When Rb₂CdO₂ (space group Pbcn) is calculated with r2SCAN, the volumetric mass density is 4.94 g/cm3, the formation energy with respect to competing phases is -23 meV per atom and the crystal binding energy relative to isolated atoms is 2.90 eV atom⁻¹. We ran r2SCAN on Cu₂B₂Se₃S (space group C2) and found that its volumetric mass density is 5.38 g/cm3, its formation energy with respect to competing phases is 43 meV per atom and its crystal binding energy relative to isolated atoms is 4.08 eV atom⁻¹. We ran r2SCAN+U on Sr₂Co(SeO₃)₃ (space group P1̄) and found that its volumetric mass density is 4.49 g/cm3 and its formation energy with respect to competing phases is -8 meV per atom. We ran r2SCAN+rVV10 on Tl₂BaTe₂ (space group P3̄m1) and found that its volumetric mass density is 6.64 g/cm3, its formation energy with respect to competing phases is 50 meV per atom and its crystal binding energy relative to isolated atoms is 3.39 eV atom⁻¹. When Zr₄Co₂In₄Sn (space group P2/m) is calculated with r2SCAN, the volumetric mass density is 7.88 g/cm3, the formation energy with respect to competing phases is 22 meV per atom, the crystal binding energy relative to isolated atoms is 4.49 eV atom⁻¹ and the DOS at the Fermi level is 0.30 per eV per atom. When CaPb3Se4 (space group Pm-3m) is calculated with r2SCAN+rVV10, the volumetric mass density is 7.18 g/cm3, the formation energy with respect to competing phases is 11 meV per atom and the crystal binding energy relative to isolated atoms is 3.87 eV atom⁻¹. We ran r2SCAN+rVV10 on Rb₃Au₃P₂ (space group R3̄m) and found that its volumetric mass density is 6.68 g/cm3, its formation energy with respect to competing phases is -51 meV per atom and its crystal binding energy relative to isolated atoms is 3.18 eV atom⁻¹. When Ge2Se3 (space group R-3m) is calculated with r2SCAN+D4, the volumetric mass density is 5.70 g/cm3, the formation energy with respect to competing phases is 85 meV per atom and the DOS at the Fermi level is 0.44 per eV per atom. We ran r2SCAN+rVV10 on Sc₃Ni₄Si₄ (space group Immm) and found that its volumetric mass density is 5.20 g/cm3, its formation energy with respect to competing phases is -3 meV per atom, its crystal binding energy relative to isolated atoms is 5.56 eV atom⁻¹ and its DOS at the Fermi level is 0.42 per eV per atom. When KInSe2 (space group Fdd2) is calculated with r2SCAN+rVV10, the volumetric mass density is 4.13 g/cm3 and the crystal binding energy relative to isolated atoms is 3.31 eV atom⁻¹. When LaZrIr (space group P4/nmm) is calculated with PBEsol, the volumetric mass density is 9.70 g/cm3, the formation energy with respect to competing phases is -2 meV per atom and the DOS at the Fermi level is 1.05 per eV per atom. When MgTi₂O₄ (space group I4₁/a) is calculated with r2SCAN+U, the volumetric mass density is 3.88 g/cm3 and the formation energy with respect to competing phases is -12 meV per atom. In experiments on MgTi2O4 (spinel, Fd-3m), the density is 4.05 g/cm³ (pycnometry). We ran r2SCAN on La₂InO (space group Cmcm) and found that its volumetric mass density is 7.03 g/cm3, its formation energy with respect to competing phases is 123 meV per atom, its crystal binding energy relative to isolated atoms is 5.05 eV atom⁻¹ and its DOS at the Fermi level is 0.44 per eV per atom. When SmAlO3 (space group Pnma) is calculated with HSE06, the volumetric mass density is 7.18 g/cm3 and the formation energy with respect to competing phases is -21 meV per atom. In the lab, it shows a density of 7.18 g/cm³ (perovskite). When pyrochlore dysprosium titanate is calculated with r2SCAN0, the volumetric mass density is 7.01 g/cm3 and the formation energy with respect to competing phases is 6 meV per atom. Experimentally, it has a density of 6870 kg/m³, or 6.87 g/cm³. We ran r2SCAN on ordered HfGe₁.₅Si₀.₅ (space group Pmma) and found that its volumetric mass density is 9.59 g/cm3, its formation energy with respect to competing phases is 37 meV per atom, its crystal binding energy relative to isolated atoms is 5.33 eV atom⁻¹ and its DOS at the Fermi level is 0.24 per eV per atom. We ran r2SCAN on olivine-type Mg₂SiS₄ and found that its volumetric mass density is 2.43 g/cm3, its formation energy with respect to competing phases is -44 meV per atom and its crystal binding energy relative to isolated atoms is 4.17 eV atom⁻¹. When CaMnTe₂ (space group R3̄m) is calculated with r2SCAN, the volumetric mass density is 5.07 g/cm3, the formation energy with respect to competing phases is 87 meV per atom and the crystal binding energy relative to isolated atoms is 3.64 eV atom⁻¹. We ran r2SCAN+rVV10 on Tb3Dy2Te6 (space group C2/m) and found that its volumetric mass density is 7.66 g/cm3, its formation energy with respect to competing phases is 0 meV per atom and its DOS at the Fermi level is 0.42 per eV per atom. When Li₃Au₁₃ (space group Amm2) is calculated with r2SCAN, the volumetric mass density is 15.99 g/cm3, the formation energy with respect to competing phases is 26 meV per atom, the crystal binding energy relative to isolated atoms is 3.30 eV atom⁻¹ and the DOS at the Fermi level is 0.28 per eV per atom. We ran r2SCAN on LiPt (space group P-6m2) and found that its volumetric mass density is 12.26 g/cm3, its formation energy with respect to competing phases is -73 meV per atom and its DOS at the Fermi level is 0.286 per eV per atom. We ran r2SCAN+U on CuNi₃O₄ (space group Cmmm) and found that its volumetric mass density is 6.79 g/cm3 and its formation energy with respect to competing phases is 35 meV per atom. We ran r2SCAN on LiTl3Mo2O8 (space group P63mc) and found that its volumetric mass density is 6.33 g/cm3, its formation energy with respect to competing phases is -5 meV per atom and its crystal binding energy relative to isolated atoms is 4.83 eV atom⁻¹. When Ba₄In₂Te₂S₅ (space group P4/mbm) is calculated with r2SCAN+rVV10, the volumetric mass density is 5.13 g/cm3, the formation energy with respect to competing phases is -26 meV per atom and the crystal binding energy relative to isolated atoms is 4.46 eV atom⁻¹. When Pb2PtO4 (space group Pbam) is calculated with r2SCAN, the volumetric mass density is 9.67 g/cm3, the formation energy with respect to competing phases is 5 meV per atom and the crystal binding energy relative to isolated atoms is 4.26 eV atom⁻¹. When TbCrTeO₆ (space group P3̄1c) is calculated with r2SCAN+U, the volumetric mass density is 6.48 g/cm3 and the formation energy with respect to competing phases is -12 meV per atom. We ran r2SCAN on ScAuAl2 (space group Cmcm) and found that its volumetric mass density is 6.90 g/cm3, its formation energy with respect to competing phases is 5 meV per atom, its crystal binding energy relative to isolated atoms is 4.33 eV atom⁻¹ and its DOS at the Fermi level is 0.32 per eV per atom. When Ca₂LaN (space group P4/nmm) is calculated with r2SCAN, the volumetric mass density is 3.31 g/cm3, the formation energy with respect to competing phases is 37 meV per atom, the crystal binding energy relative to isolated atoms is 3.96 eV atom⁻¹ and the DOS at the Fermi level is 0.62 per eV per atom. We ran r2SCAN+U on Zn₂Fe₃GaO₈ (space group R3̄m) and found that its volumetric mass density is 5.51 g/cm3 and its formation energy with respect to competing phases is 4 meV per atom. We ran r2SCAN on ordered Mg₁.₅Zn₀.₅Ni (space group Fd3̄m) and found that its volumetric mass density is 4.57 g/cm3, its formation energy with respect to competing phases is -1 meV per atom, its crystal binding energy relative to isolated atoms is 2.84 eV atom⁻¹ and its DOS at the Fermi level is 0.62 per eV per atom. We ran r2SCAN on gallium niobate (space group C2/m) and found that its volumetric mass density is 5.04 g/cm3, its formation energy with respect to competing phases is -11 meV per atom and its crystal binding energy relative to isolated atoms is 6.00 eV atom⁻¹. When silver pyrosilicate (space group P2/c) is calculated with r2SCAN, the volumetric mass density is 6.72 g/cm3, the formation energy with respect to competing phases is 19 meV per atom and the crystal binding energy relative to isolated atoms is 4.37 eV atom⁻¹. Experiment gives it a density of 6.58 g/cm³ (monoclinic, single crystal).